clean TiN(100), surface Ti atom (bonded to 5 N, and to O of the adsorbate; 0.1 Å above the adsorbate-free surface's top heavy atom; one of 2 alike) beside the adsorbed product of the step MoO2Cl* → MoO2* + Cl* (earlier: MoO2Cl2 dissociates at its bond to Cl), adsorbed at a surface density of 0.86 × 10¹⁴ per cm² by r²SCAN ΔSCF on r²SCAN+rVV10 geometries (remark: its lab check passed, but had no case like this; its calibration, in a metal, may not carry over; the product may have lower forms) => Fermi-referenced Ti 2p3/2 XPS binding energy calibrated to a single measured peak 455.20 eV
amorphous HfO2 between TiN(001) electrodes, Ti atom (bonded to 4 N at 1.98 to 2.13 Å; 3.5 Å from the defect's centre; in the electrode's outer plane) at Al on N's site (2.6 Å into the amorphous HfO2 from the electrode's outer plane) in a stack by r²SCAN ΔSCF (remark: atoms' shifts narrowly missed their lab check; one small model of the interface; the stack has a lower, rebuilt form; includes a wider rearrangement of the stack; atoms move off their sites) => XPS binding energy of Ti 2p3/2 with respect to the Fermi level, calibrated to a single experimental line 454.47 eV, shift in the titanium 2p binding energy from its average in the interior of the electrode in the structure without the defect -0.71 eV
clean C54 TiSi$_2$(001) surface, surface Ti atom (bonded to 8 Si, and to F of the adsorbate; 0.1 Å above the adsorbate-free surface's top heavy atom; one of 3 alike) beside reacted ClF3 (split into Cl (on Ti) and 3 × F (on Ti)), adsorbed at a surface density of 0.64 × 10¹⁴ per cm² by r²SCAN ΔSCF on r²SCAN+rVV10 geometries (remark: its lab check passed, but had no case like this; the thin slab distorts; the surface is metastable, as it has a lower form; its calibration, in a metal, may not carry over; other products may be lower) => Fermi-referenced Ti 2p3/2 XPS binding energy calibrated to a single measured peak 454.55 eV
bare rutile TiO2(110), surface Ti atom (bonded to 5 O; 1.4 Å below the surface's top heavy atom; one of 6 alike) by PBEsol ΔSCF on r²SCAN+rVV10 geometries (remark: its calibration, in a metal, may not carry over; less sure, as electrons probably drifted into a level that the hole pulls down; less sure for a transition metal in a compound) => binding energy E$_b$ of the titanium 2p3/2 level with respect to the vacuum level on a scale anchored to one measured peak 463.35 eV